{"compound": "SiHI2/C54-TiSi2(111) (Si termination, Cl precoverage 10.3 nm⁻²)", "system": "A = 1.36 nm²", "method": "rev-vdW-DF2", "remark": "the surface itself rearranges; the layer has a lower arrangement that the search missed; may include a further rebuilding of the surface", "shortest bond from adsorbate Si to surface Si [Å]": 2.44, "longest I-Si bond length within the adsorbate [Å]": 2.48, "Si-H bond length within the adsorbate [Å]": 1.49}
{"compound": "SiH3SiHSiH3* on Ni/Si-terminated NiSi(111) bearing 1.3 pre-adsorbed N,N′-diisopropylacetamidinate (iPr-amd) ligands per nm²", "system": "1.54 nm² cell, iPr-amd: N,N'-diisopropylacetamidinate", "method": "rev-vdW-DF2", "remark": "an adsorbed state may be short-lived", "shortest bond from adsorbate Si to surface Si [Å]": 2.37, "longest Si-H bond length within the adsorbate [Å]": 1.51, "Si-Si bond length within the adsorbate [Å]": 2.36}
{"compound": "SiHCl2 on Si-terminated tetragonal WSi2(112) with 12.9 preadsorbed O atoms per nm²", "system": "A = 1.24 nm²", "method": "rev-vdW-DF2", "remark": "the surface itself rearranges; may include a further rebuilding of the surface", "shortest bond from adsorbate Si to surface Si [Å]": 2.38, "shortest bond from adsorbate Cl to surface Si [Å]": 2.44, "longest Cl-Si bond length within the adsorbate [Å]": 2.19, "Si-H bond length within the adsorbate [Å]": 1.49}
{"compound": "SiBrI3(ads) on the mixed Mo–Si termination of tetragonal MoSi2(110)", "method": "rev-vdW-DF2", "shortest bond from adsorbate Si to surface Si [Å]": 2.61, "shortest bond from adsorbate I to surface Mo [Å]": 2.82, "Br-Si bond length within the adsorbate [Å]": 2.32, "longest Si-I bond length within the adsorbate [Å]": 2.74}